Computed values

1. K2HfBr6 (Fm-3m): r2SCAN+rVV10 Hf–Br nearest-neighbor distance 2.60 Å, K–Br nearest-neighbor distance 3.70 Å
2. MnCaTlBr₅ (#15): r2SCAN+U+rVV10 Mn–Br nearest-neighbor distance 2.51 Å, Ca–Br nearest-neighbor distance 2.78 Å, Tl–Br nearest-neighbor distance 3.19 Å
3. Zn₄Sc (#139): r²SCAN Zn–Zn nearest-neighbor distance 2.36 Å, Sc–Zn nearest-neighbor distance 2.95 Å
4. Ga₂PtIrLa (#129): r²SCAN Ir–Ga nearest-neighbor distance 2.50 Å, Pt–Ga nearest-neighbor distance 2.52 Å, La–Ir nearest-neighbor distance 3.26 Å
5. PbSr₂BaBr₈ (#47): r2SCAN+rVV10 Pb–Br nearest-neighbor distance 3.16 Å, Sr–Br nearest-neighbor distance 3.18 Å, Ba–Br nearest-neighbor distance 3.27 Å
6. ZrCs₂I₅Br (#107): r2SCAN+rVV10 Zr–Br nearest-neighbor distance 2.61 Å, Zr–I nearest-neighbor distance 2.87 Å, Cs–I nearest-neighbor distance 4.05 Å
7. Zn₃IrCa (#63): r²SCAN Zn–Zn nearest-neighbor distance 2.49 Å, Ir–Zn nearest-neighbor distance 2.55 Å, Ca–Zn nearest-neighbor distance 2.94 Å
8. Ga₄Mg₃Y₂ (#64): r²SCAN Mg–Ga nearest-neighbor distance 2.66 Å, Y–Ga nearest-neighbor distance 3.10 Å